Simulation summary

GGA-PBE predicts that body-centered cubic Ta has a density of states N(E) averaged over approximately E$_{F}$ ± 0.2 eV of 1.347 states/eV per atom and a mean Fermi speed of 5.898 10⁵ m/s.
GGA-PBEsol gives Co$_{2}$PtNiSi$_{4}$ in Pm (-1% biaxial strain in the (001) plane) a density of states N(E) averaged over approximately E$_{F}$ ± 0.2 eV of 0.260 states/eV per atom, an E$_{strained}$ − E$_{unstrained}$ of 2.891 meV atom⁻¹ and a mean in-plane stress σ$_{∥}$ (positive = tensile) of -3.701 GPa.
rev-vdW-DF2 predicts that Mo$_{3}$S$_{4}$Se$_{2}$ in P3m1 has a density of states N(E) averaged over approximately E$_{F}$ ± 0.2 eV of 0.386 states/eV per atom.
GGA-PBE predicts that NbTi3Si2Ge2 in Pmmm (at 2.5 GPa) has a density of states N(E) averaged over approximately E$_{F}$ ± 0.2 eV of 0.597 states/eV per atom.
rVV10 gives Ga$_{2}$CCl$_{2}$ in P-3m1 a density of states N(E) averaged over approximately E$_{F}$ ± 0.2 eV of 0.118 states/eV per atom.
WC gives Pt5InP in P4/mmm a density of states N(E) averaged over approximately E$_{F}$ ± 0.2 eV of 0.196 states/eV per atom.
r²SCAN predicts that Mn3NiN in Pm-3m has a density of states N(E) averaged over approximately E$_{F}$ ± 0.2 eV of 0.482 states/eV per atom and a spin polarization P close to the Fermi level of 2.62 %.
PBE+D3(BJ) gives Au5Sb in R32 a density of states N(E) averaged over approximately E$_{F}$ ± 0.2 eV of 0.282 states/eV per atom.
GGA-PBE gives rock-salt TiN in Fm-3m a density of states N(E) averaged over approximately E$_{F}$ ± 0.2 eV of 0.427 states/eV per atom and a mean Fermi speed of 6.985 10⁵ m/s.
TPSS predicts that Ag$_{3}$Cu$_{3}$In$_{2}$ in Pmm2 (+2% uniaxial strain along [100]) has a density of states N(E) averaged over approximately E$_{F}$ ± 0.2 eV of 0.285 states/eV per atom.
GGA-PBEsol predicts that FeTaO$_{4}$ in Cmmm (remark: not the ground state) has a density of states N(E) averaged over approximately E$_{F}$ ± 0.2 eV of 0.254 states/eV per atom, a spin polarization P close to the Fermi level of -61.99 %, a maximum atom-resolved spin moment of 3.925 Bohr magnetons and an energy relative to the P21/c phase of -8.43 meV atom⁻¹. In the lab, FeTaO4 (P42/mnm) shows an ordered moment of 2.96 μB (for Fe, 77 K).
r²SCAN predicts that B19 MoIr in Pmma (-1% uniaxial strain along [010]) has a density of states N(E) averaged over approximately E$_{F}$ ± 0.2 eV of 0.662 states/eV per atom, a mean Fermi speed of 5.900 10⁵ m/s, an E$_{strained}$ − E$_{unstrained}$ of 2.732 meV atom⁻¹ and an axial stress under uniaxial loading (tensile positive) of -6.129 GPa.
revPBE predicts that In$_{2}$NAs in P3m1 has a density of states N(E) averaged over approximately E$_{F}$ ± 0.2 eV of 0.203 states/eV per atom.
DFT-LDA predicts that RuCrN$_{2}$ in P3m1 has a density of states N(E) averaged over approximately E$_{F}$ ± 0.2 eV of 0.532 states/eV per atom, a spin polarization P close to the Fermi level of -27.60 % and a maximum atom-resolved spin moment of 1.561 Bohr magnetons.
GGA-PBE predicts that AuGaTe$_{2}$ in R-3m (at 4 GPa) has a density of states N(E) averaged over approximately E$_{F}$ ± 0.2 eV of 0.479 states/eV per atom and a mean Fermi speed of 8.704 10⁵ m/s.
GGA-PBE gives Tl$_{2}$InBi$_{3}$ in P-3m1 a density of states N(E) averaged over approximately E$_{F}$ ± 0.2 eV of 0.537 states/eV per atom.